Relaxed structures from a DFT study of Zr on W's site at the ⟨100⟩ edge dislocation in W (Im-3m)

They can include metastable forms and reference structures, such as a clean host or a free molecule. Learned potentials proposed many of the starting structures, and made any amorphous part.

The defect in the dipole's cell (W587Zr), relaxed in PBEsol with the first 382 atoms held:
588
Lattice="33.445 0 0 0.0809 31.2054 2.2307 0 0 8.9226" pbc="T T T"
W 2.45 0.112 2.232
W 15.821 0.064 2.232
W 5.795 0.27 2.232
W 12.425 0.322 2.232
W 9.115 0.389 2.233
W 24.232 1.835 2.231
W 20.968 1.888 2.232
W 27.504 1.912 2.231
W 30.802 2.045 2.232
W 17.658 2.068 2.232
W 0.664 2.185 2.232
W 3.999 2.333 2.232
W 14.274 2.309 2.232
W 7.396 2.539 2.232
W 10.779 2.627 2.232
W 22.636 4.068 2.231
W 25.859 4.076 2.231
W 19.402 4.161 2.232
W 29.096 4.163 2.231
W 16.137 4.323 2.232
W 32.348 4.284 2.231
W 2.171 4.414 2.232
W 12.809 4.541 2.233
W 5.481 4.56 2.232
W 8.957 4.834 2.232
W 21.084 6.326 2.231
W 24.266 6.288 2.231
W 27.449 6.329 2.231
W 17.896 6.437 2.232
W 30.641 6.422 2.231
W 0.392 6.541 2.232
W 14.69 6.59 2.232
W 3.595 6.667 2.232
W 11.393 6.681 2.233
W 6.807 6.814 2.232
W 22.718 8.534 2.231
W 25.854 8.534 2.232
W 19.59 8.608 2.232
W 28.993 8.598 2.231
W 16.487 8.743 2.232
W 32.126 8.707 2.232
W 1.792 8.837 2.232
W 13.454 8.913 2.232
W 4.85 8.987 2.232
W 7.802 9.185 2.233
W 10.563 9.183 2.232
W 21.205 10.814 2.231
W 24.3 10.77 2.231
W 27.401 10.803 2.231
W 18.135 10.932 2.232
W 30.495 10.9 2.231
W 0.12 11.032 2.232
W 15.109 11.109 2.232
W 3.159 11.185 2.232
W 12.132 11.34 2.232
W 6.156 11.366 2.233
W 9.147 11.52 2.232
W 31.969 13.237 2.232
W 16.683 13.304 2.232
W 1.557 13.392 2.232
W 13.679 13.516 2.232
W 4.576 13.559 2.232
W 7.603 13.698 2.233
W 10.657 13.694 2.232
W 33.437 15.603 2.232
W 15.21 15.702 2.232
W 3.022 15.76 2.233
W 6.063 15.893 2.233
W 9.124 15.944 2.233
W 12.184 15.875 2.233
W 1.46 17.969 2.232
W 4.512 18.101 2.233
W 13.72 18.072 2.232
W 7.584 18.179 2.233
W 10.661 18.172 2.233
W 2.935 20.306 2.233
W 6.028 20.403 2.233
W 9.13 20.437 2.233
W 12.224 20.392 2.233
W 4.436 22.608 2.233
W 7.576 22.673 2.232
W 10.712 22.672 2.233
W 2.789 24.784 2.233
W 5.981 24.877 2.233
W 9.164 24.918 2.233
W 12.345 24.88 2.233
W 1.082 26.922 2.233
W 4.334 27.044 2.233
W 14.027 27.045 2.232
W 7.571 27.131 2.233
W 10.794 27.138 2.233
W 32.765 29.021 2.232
W 15.771 29.138 2.232
W 2.628 29.161 2.232
W 5.926 29.295 2.233
W 12.462 29.318 2.232
W 9.198 29.371 2.233
W 17.608 31.142 2.232
W 30.98 31.095 2.232
W 0.782 0.036 4.463
W 4.119 0.189 4.463
W 14.101 0.205 4.463
W 7.46 0.346 4.463
W 10.766 0.388 4.463
W 22.601 1.844 4.462
W 25.863 1.861 4.462
W 19.317 1.969 4.462
W 29.15 1.976 4.462
W 32.454 2.115 4.462
W 15.971 2.182 4.463
W 2.324 2.257 4.463
W 5.684 2.424 4.463
W 12.457 2.529 4.462
W 9.075 2.605 4.463
W 21.022 4.102 4.462
W 24.245 4.059 4.462
W 27.475 4.113 4.462
W 17.77 4.238 4.462
W 30.719 4.221 4.462
W 0.532 4.348 4.462
W 14.488 4.428 4.463
W 3.808 4.481 4.462
W 7.179 4.674 4.463
W 10.594 4.912 4.462
W 22.674 6.297 4.462
W 25.855 6.3 4.462
W 19.489 6.374 4.462
W 29.042 6.37 4.462
W 16.29 6.512 4.463
W 32.237 6.48 4.462
W 1.988 6.603 4.462
W 5.187 6.731 4.463
W 13.061 6.655 4.463
W 8.479 6.904 4.462
W 24.284 8.525 4.462
W 21.151 8.563 4.462
W 27.423 8.559 4.462
W 30.56 8.65 4.462
W 18.032 8.67 4.462
W 0.24 8.77 4.463
W 14.951 8.826 4.463
W 3.329 8.908 4.463
W 11.968 9.009 4.462
W 6.335 9.067 4.464
W 9.197 9.36 4.463
W 22.75 10.782 4.462
W 25.85 10.777 4.462
W 28.95 10.845 4.462
W 19.666 10.865 4.462
W 16.614 11.014 4.463
W 32.033 10.962 4.462
W 1.644 11.107 4.463
W 13.614 11.212 4.463
W 4.661 11.273 4.463
W 7.637 11.475 4.463
W 10.658 11.481 4.463
W 0.043 13.313 4.463
W 15.179 13.408 4.463
W 3.068 13.475 4.463
W 6.085 13.639 4.463
W 12.176 13.619 4.463
W 9.13 13.722 4.463
W 1.507 15.683 4.463
W 4.54 15.831 4.463
W 13.7 15.797 4.463
W 7.59 15.933 4.464
W 10.656 15.926 4.463
W 2.984 18.04 4.463
W 12.194 18.133 4.463
W 6.046 18.15 4.464
W 9.123 18.187 4.464
W 4.48 20.361 4.463
W 7.579 20.429 4.463
W 10.68 20.424 4.464
W 2.869 22.557 4.463
W 6.007 22.647 4.463
W 12.279 22.643 4.463
W 9.146 22.681 4.463
W 4.387 24.836 4.464
W 7.574 24.906 4.463
W 10.756 24.91 4.463
W 2.711 26.986 4.463
W 5.955 27.093 4.463
W 9.185 27.148 4.463
W 12.408 27.104 4.463
W 0.975 29.091 4.463
W 4.28 29.231 4.463
W 14.113 29.237 4.463
W 7.566 29.345 4.463
W 10.829 29.363 4.463
W 32.647 31.17 4.463
W 2.45 0.112 6.693
W 15.821 0.064 6.694
W 5.795 0.27 6.694
W 12.425 0.322 6.694
W 9.115 0.389 6.694
W 24.232 1.835 6.693
W 20.968 1.888 6.693
W 27.504 1.912 6.693
W 30.802 2.045 6.693
W 17.658 2.068 6.693
W 0.664 2.185 6.693
W 3.999 2.333 6.693
W 14.274 2.309 6.694
W 7.396 2.539 6.694
W 10.779 2.627 6.694
W 22.636 4.068 6.693
W 25.859 4.076 6.693
W 19.402 4.161 6.693
W 29.096 4.163 6.693
W 16.137 4.323 6.693
W 32.348 4.284 6.693
W 2.171 4.414 6.693
W 12.809 4.541 6.694
W 5.481 4.56 6.694
W 8.957 4.834 6.694
W 21.084 6.326 6.693
W 24.266 6.288 6.693
W 27.449 6.329 6.693
W 17.896 6.437 6.693
W 30.641 6.422 6.693
W 0.392 6.541 6.693
W 14.69 6.59 6.693
W 3.595 6.667 6.693
W 11.393 6.681 6.694
W 6.807 6.814 6.693
W 22.718 8.534 6.693
W 25.854 8.534 6.693
W 19.59 8.608 6.693
W 28.993 8.598 6.693
W 16.487 8.743 6.693
W 32.126 8.707 6.693
W 1.792 8.837 6.693
W 13.454 8.913 6.693
W 4.85 8.987 6.694
W 7.802 9.185 6.694
W 10.563 9.183 6.694
W 21.205 10.814 6.693
W 24.3 10.77 6.692
W 27.401 10.803 6.693
W 18.135 10.932 6.693
W 30.495 10.9 6.693
W 0.12 11.032 6.693
W 15.109 11.109 6.693
W 3.159 11.185 6.693
W 12.132 11.34 6.693
W 6.156 11.366 6.694
W 9.147 11.52 6.694
W 31.969 13.237 6.693
W 16.683 13.304 6.693
W 1.557 13.392 6.693
W 13.679 13.516 6.694
W 4.576 13.559 6.694
W 7.603 13.698 6.694
W 10.657 13.694 6.694
W 33.437 15.603 6.694
W 15.21 15.702 6.693
W 3.022 15.76 6.694
W 6.063 15.893 6.694
W 9.124 15.944 6.694
W 12.184 15.875 6.694
W 1.46 17.969 6.694
W 4.512 18.101 6.694
W 13.72 18.072 6.694
W 7.584 18.179 6.694
W 10.661 18.172 6.694
W 2.935 20.306 6.694
W 6.028 20.403 6.694
W 9.13 20.437 6.694
W 12.224 20.392 6.694
W 4.436 22.608 6.694
W 7.576 22.673 6.694
W 10.712 22.672 6.694
W 2.789 24.784 6.694
W 5.981 24.877 6.694
W 9.164 24.918 6.694
W 12.345 24.88 6.694
W 1.082 26.922 6.694
W 4.334 27.044 6.694
W 14.027 27.045 6.694
W 7.571 27.131 6.694
W 10.794 27.138 6.694
W 32.765 29.021 6.693
W 15.771 29.138 6.694
W 2.628 29.161 6.694
W 5.926 29.295 6.694
W 12.462 29.318 6.694
W 9.198 29.371 6.694
W 17.608 31.142 6.693
W 30.98 31.095 6.693
W 0.782 0.036 8.924
W 4.119 0.189 8.924
W 14.101 0.205 8.925
W 7.46 0.346 8.925
W 10.766 0.388 8.925
W 22.601 1.844 8.924
W 25.863 1.861 8.924
W 19.317 1.969 8.924
W 29.15 1.976 8.924
W 32.454 2.115 8.924
W 15.971 2.182 8.924
W 2.324 2.257 8.924
W 5.684 2.424 8.925
W 12.457 2.529 8.924
W 9.075 2.605 8.925
W 21.022 4.102 8.924
W 24.245 4.059 8.924
W 27.475 4.113 8.924
W 17.77 4.238 8.924
W 30.719 4.221 8.924
W 0.532 4.348 8.924
W 14.488 4.428 8.925
W 3.808 4.481 8.924
W 7.179 4.674 8.924
W 10.594 4.912 8.924
W 22.674 6.297 8.924
W 25.855 6.3 8.924
W 19.489 6.374 8.924
W 29.042 6.37 8.923
W 16.29 6.512 8.924
W 32.237 6.48 8.924
W 1.988 6.603 8.924
W 5.187 6.731 8.925
W 13.061 6.655 8.925
W 8.479 6.904 8.924
W 24.284 8.525 8.924
W 21.151 8.563 8.924
W 27.423 8.559 8.924
W 30.56 8.65 8.924
W 18.032 8.67 8.924
W 0.24 8.77 8.924
W 14.951 8.826 8.924
W 3.329 8.908 8.924
W 11.968 9.009 8.924
W 6.335 9.067 8.925
W 9.196 9.36 8.925
W 22.75 10.782 8.924
W 25.85 10.777 8.924
W 28.95 10.845 8.924
W 19.666 10.865 8.924
W 16.614 11.014 8.925
W 32.033 10.962 8.924
W 1.644 11.107 8.925
W 13.614 11.212 8.924
W 4.661 11.273 8.925
W 7.637 11.475 8.925
W 10.658 11.481 8.925
W 0.043 13.313 8.925
W 15.179 13.408 8.924
W 3.068 13.475 8.924
W 6.085 13.639 8.925
W 12.176 13.619 8.925
W 9.13 13.722 8.925
W 1.507 15.683 8.924
W 4.54 15.831 8.924
W 13.7 15.797 8.924
W 7.59 15.933 8.924
W 10.656 15.926 8.924
W 2.984 18.04 8.924
W 12.194 18.133 8.924
W 6.046 18.15 8.924
W 9.123 18.187 8.924
W 4.48 20.361 8.924
W 7.579 20.429 8.924
W 10.68 20.424 8.924
W 2.869 22.557 8.924
W 6.007 22.647 8.924
W 12.279 22.643 8.924
W 9.146 22.681 8.924
W 4.387 24.836 8.924
W 7.574 24.906 8.924
W 10.756 24.91 8.924
W 2.711 26.986 8.924
W 5.955 27.093 8.924
W 9.185 27.148 8.924
W 12.408 27.104 8.924
W 0.975 29.091 8.924
W 4.28 29.231 8.924
W 14.113 29.237 8.924
W 7.566 29.345 8.924
W 10.829 29.363 8.924
W 32.647 31.17 8.924
W 22.773 13.033 2.231
W 25.849 13.029 2.23
W 19.712 13.128 2.232
W 28.918 13.108 2.231
W 21.249 15.324 2.229
W 24.31 15.262 2.231
W 27.368 15.322 2.229
W 18.219 15.491 2.232
W 30.406 15.451 2.232
W 22.778 17.505 2.231
W 25.825 17.52 2.233
W 19.745 17.666 2.23
W 28.849 17.657 2.229
W 31.87 17.816 2.232
W 16.742 17.891 2.231
W 24.289 19.708 2.22
W 21.277 19.81 2.233
W 27.269 19.858 2.231
W 30.267 20.026 2.23
W 18.305 20.076 2.232
W 33.308 20.174 2.232
W 15.286 20.271 2.232
W 28.58 22.232 2.227
W 19.943 22.261 2.232
W 31.637 22.368 2.232
W 1.304 22.498 2.232
W 16.926 22.456 2.232
W 13.835 22.599 2.232
W 22.008 24.372 2.222
W 26.597 24.452 2.225
W 29.844 24.54 2.232
W 18.734 24.604 2.232
W 33.041 24.663 2.233
W 15.534 24.771 2.232
W 24.122 26.28 2.209
W 20.684 26.623 2.238
W 28.011 26.656 2.245
W 31.274 26.791 2.233
W 17.31 26.878 2.232
W 22.595 28.635 2.233
W 25.987 28.619 2.228
W 19.178 28.888 2.233
W 29.454 28.884 2.239
W 24.311 30.806 2.231
W 20.991 30.912 2.232
W 27.621 30.927 2.236
W 22.814 21.916 2.274
W 25.634 22.054 2.278
W 24.31 13.018 4.462
W 21.238 13.071 4.462
W 27.385 13.061 4.462
W 18.192 13.205 4.462
W 30.445 13.169 4.462
W 22.778 15.275 4.462
W 25.842 15.275 4.462
W 19.73 15.396 4.462
W 28.889 15.38 4.462
W 31.922 15.525 4.463
W 16.713 15.596 4.462
W 24.303 17.487 4.462
W 21.252 17.564 4.462
W 27.342 17.578 4.462
W 30.359 17.737 4.462
W 18.244 17.779 4.462
W 33.386 17.894 4.462
W 15.234 17.99 4.462
W 22.778 19.694 4.461
W 25.784 19.747 4.461
W 28.762 19.942 4.462
W 19.801 19.957 4.462
W 31.781 20.102 4.462
W 1.395 20.243 4.463
W 16.804 20.182 4.462
W 13.76 20.34 4.463
W 24.213 21.907 4.461
W 21.428 22.128 4.462
W 27.086 22.154 4.461
W 30.092 22.302 4.462
W 18.459 22.361 4.462
W 33.187 22.435 4.463
W 15.39 22.536 4.462
W 24.919 24.42 4.464
W 20.354 24.491 4.462
W 28.235 24.483 4.463
W 31.445 24.601 4.463
W 1.194 24.725 4.463
W 17.141 24.693 4.462
W 13.94 24.835 4.463
W 22.492 26.413 4.463
W 26.289 26.569 4.463
W 29.646 26.728 4.462
W 18.989 26.765 4.463
W 32.905 26.857 4.463
W 15.667 26.969 4.463
W 24.307 28.562 4.463
W 20.914 28.738 4.462
W 27.76 28.787 4.462
W 17.471 29.019 4.463
W 31.116 28.953 4.462
W 22.658 30.836 4.462
W 25.957 30.841 4.462
W 19.312 31.016 4.462
W 29.306 31.02 4.462
W 22.813 21.914 6.648
W 25.635 22.054 6.643
W 22.773 13.032 6.693
W 25.849 13.029 6.694
W 19.712 13.128 6.693
W 28.918 13.108 6.692
W 21.249 15.324 6.694
W 24.31 15.262 6.692
W 27.368 15.322 6.694
W 18.219 15.491 6.693
W 30.406 15.451 6.692
W 22.778 17.505 6.692
W 25.825 17.52 6.69
W 19.745 17.666 6.694
W 28.849 17.657 6.695
W 31.87 17.816 6.693
W 16.742 17.891 6.693
W 24.289 19.707 6.703
W 21.277 19.809 6.69
W 27.269 19.858 6.692
W 30.267 20.026 6.694
W 18.305 20.076 6.692
W 33.308 20.174 6.693
W 15.287 20.27 6.693
W 28.58 22.232 6.697
W 19.943 22.261 6.692
W 31.637 22.368 6.693
W 1.304 22.498 6.693
W 16.926 22.456 6.693
W 13.834 22.599 6.694
W 22.008 24.371 6.702
W 26.596 24.452 6.703
W 29.843 24.541 6.694
W 18.734 24.604 6.693
W 33.041 24.663 6.693
W 15.534 24.771 6.693
W 24.122 26.279 6.716
W 20.684 26.623 6.687
W 28.011 26.655 6.68
W 31.274 26.791 6.692
W 17.31 26.878 6.693
W 22.595 28.634 6.693
W 25.987 28.619 6.696
W 19.178 28.889 6.692
W 29.454 28.884 6.686
W 24.311 30.806 6.694
W 20.991 30.912 6.692
W 27.622 30.927 6.689
W 24.31 13.02 8.923
W 21.239 13.071 8.923
W 27.385 13.061 8.923
W 18.192 13.207 8.924
W 30.445 13.17 8.924
W 22.779 15.28 8.923
W 25.842 15.281 8.923
W 19.731 15.398 8.923
W 28.889 15.382 8.923
W 31.923 15.526 8.924
W 16.712 15.595 8.924
W 24.302 17.493 8.923
W 21.259 17.579 8.923
W 27.334 17.591 8.923
W 30.357 17.737 8.923
W 18.244 17.777 8.923
W 33.385 17.895 8.924
W 15.234 17.99 8.924
W 22.784 19.736 8.923
W 25.776 19.776 8.923
W 28.765 19.944 8.923
W 19.792 19.951 8.923
W 31.783 20.101 8.923
W 1.396 20.243 8.924
W 16.802 20.182 8.923
W 13.759 20.34 8.924
W 21.4 22.093 8.924
Zr 24.175 22.168 8.921
W 27.079 22.156 8.922
W 30.092 22.302 8.924
W 18.451 22.359 8.924
W 33.187 22.435 8.924
W 15.388 22.535 8.924
W 20.35 24.486 8.923
W 28.254 24.488 8.924
W 31.446 24.601 8.924
W 1.195 24.725 8.924
W 17.14 24.691 8.924
W 24.916 24.746 8.93
W 13.939 24.835 8.924
W 22.405 26.438 8.924
W 26.418 26.647 8.925
W 29.657 26.735 8.924
W 18.985 26.763 8.924
W 32.907 26.857 8.924
W 15.666 26.969 8.924
W 24.303 28.56 8.924
W 20.896 28.746 8.924
W 27.826 28.832 8.923
W 17.472 29.019 8.924
W 31.121 28.955 8.923
W 22.657 30.834 8.924
W 25.959 30.841 8.923
W 19.309 31.019 8.924
W 29.32 31.03 8.924
